{"compound": "Rh4AuZnGa2", "space_group": "P4/mmm, no. 123", "method": "r2SCAN", "ε2^inter(3 eV)": 11, "ε2^inter(5 eV)": 6.2}
{"compound": "PdGe2", "space_group": "Fm-3m", "method": "r2SCAN", "ε2^inter(0.5 eV)": 38, "ε2^inter(0.75 eV)": 36, "ε2^inter(1 eV)": 29, "ε2^inter(1.25 eV)": 21, "ε2^inter(1.5 eV)": 21, "ε2^inter(2 eV)": 23}
{"compound": "CaNiIn", "space_group": "C2/m, no. 12", "method": "r2SCAN", "ε2^inter(0.5 eV)": 69, "ε2^inter(0.75 eV)": 37, "ε2^inter(1 eV)": 29, "ε2^inter(1.25 eV)": 27, "ε2^inter(1.5 eV)": 22, "ε2^inter(2 eV)": 13}
{"compound": "CaPd4Pt2", "space_group": "I4/mmm, no. 139", "method": "r2SCAN", "ε2^inter(0.5 eV)": 79, "ε2^inter(0.75 eV)": 34, "ε2^inter(1 eV)": 31, "ε2^inter(1.25 eV)": 25, "ε2^inter(1.5 eV)": 22, "ε2^inter(2 eV)": 15}
{"compound": "Y4Mg", "space_group": "I4/mmm", "method": "r2SCAN", "ε2^inter(3 eV)": 8.9, "ε2^inter(5 eV)": 3.5}
{"compound": "CrMnCoSi", "space_group": "F-43m, no. 216", "method": "r2SCAN", "ε2^inter(3 eV)": 19, "ε2^inter(5 eV)": 9.5}
{"compound": "Sr2FeZrO6", "space_group": "Fm-3m, no. 225", "method": "r2SCAN+U", "ε2^inter(0.5 eV)": 18, "ε2^inter(0.75 eV)": 9.7, "ε2^inter(1 eV)": 0.54, "ε2^inter(1.25 eV)": 0.15, "ε2^inter(1.5 eV)": 0.60, "ε2^inter(2 eV)": 1.2}
{"compound": "Ba2Zn3In4Ge", "space_group": "P-4m2, no. 115", "method": "r2SCAN", "ε2^inter(3 eV)": 14, "ε2^inter(5 eV)": 5.3}
{"compound": "La3Ag2Ga9", "space_group": "Immm, no. 71", "method": "r2SCAN", "ε2^inter(3 eV)": 17, "ε2^inter(5 eV)": 6.6}
{"compound": "HfZr2", "space_group": "Cmcm, no. 63", "method": "r2SCAN", "ε2^inter(3 eV)": 17, "ε2^inter(5 eV)": 7.8}
{"compound": "SrCaCuGeSi2", "space_group": "Fmmm, no. 69", "method": "r2SCAN", "ε2^inter(3 eV)": 13, "ε2^inter(5 eV)": 7.0}
{"compound": "Sc2HfRh", "space_group": "Cmcm, no. 63", "method": "r2SCAN", "ε2^inter(0.5 eV)": 62, "ε2^inter(0.75 eV)": 47, "ε2^inter(1 eV)": 36, "ε2^inter(1.25 eV)": 27, "ε2^inter(1.5 eV)": 24, "ε2^inter(2 eV)": 19}
{"compound": "Ca3Ni2Ga4", "space_group": "C2/m", "method": "r2SCAN", "ε2^inter(3 eV)": 6.7, "ε2^inter(5 eV)": 5.5}
{"compound": "V6Mo5Ru", "space_group": "Immm, no. 71", "method": "r2SCAN", "ε2^inter(0.5 eV)": 68, "ε2^inter(0.75 eV)": 44, "ε2^inter(1 eV)": 40, "ε2^inter(1.25 eV)": 37, "ε2^inter(1.5 eV)": 32, "ε2^inter(2 eV)": 31}
{"compound": "MnNiRuZn", "space_group": "P4mm, no. 99", "method": "r2SCAN", "ε2^inter(3 eV)": 17, "ε2^inter(5 eV)": 6.9}
{"compound": "CmSi2", "space_group": "I4_1/amd, no. 141", "method": "r2SCAN", "ε2^inter(3 eV)": 16, "ε2^inter(5 eV)": 11}
{"compound": "Y2HfPt4Ga3", "space_group": "P-4m2", "method": "r2SCAN", "ε2^inter(0.5 eV)": 72, "ε2^inter(0.75 eV)": 48, "ε2^inter(1 eV)": 30, "ε2^inter(1.25 eV)": 23, "ε2^inter(1.5 eV)": 21, "ε2^inter(2 eV)": 14}
{"compound": "Er2Mg", "space_group": "I4/mmm, no. 139", "method": "r2SCAN", "ε2^inter(0.5 eV)": 56, "ε2^inter(0.75 eV)": 39, "ε2^inter(1 eV)": 31, "ε2^inter(1.25 eV)": 26, "ε2^inter(1.5 eV)": 20, "ε2^inter(2 eV)": 19}
{"compound": "Mg6Pd5Bi", "space_group": "Immm, no. 71", "method": "r2SCAN", "ε2^inter(3 eV)": 7.0, "ε2^inter(5 eV)": 4.3}
{"compound": "BaPd2In2Ga", "space_group": "P4/mmm, no. 123", "method": "r2SCAN", "ε2^inter(3 eV)": 7.1, "ε2^inter(5 eV)": 5.2}
{"compound": "SrScIn2", "space_group": "P4/mmm", "method": "r2SCAN", "ε2^inter(3 eV)": 13, "ε2^inter(5 eV)": 3.7}
{"compound": "Ta5Nb7", "space_group": "Cmmm, no. 65", "method": "r2SCAN", "ε2^inter(0.5 eV)": 40, "ε2^inter(0.75 eV)": 13, "ε2^inter(1 eV)": 9.1, "ε2^inter(1.25 eV)": 10, "ε2^inter(1.5 eV)": 10, "ε2^inter(2 eV)": 11}
{"compound": "NbIr2Zn", "space_group": "I4/mmm", "method": "r2SCAN", "ε2^inter(0.5 eV)": 12, "ε2^inter(0.75 eV)": 9.3, "ε2^inter(1 eV)": 12, "ε2^inter(1.25 eV)": 12, "ε2^inter(1.5 eV)": 18, "ε2^inter(2 eV)": 26}
{"compound": "LaScW2C3", "space_group": "Cm", "method": "r2SCAN", "ε2^inter(3 eV)": 12, "ε2^inter(5 eV)": 7.6}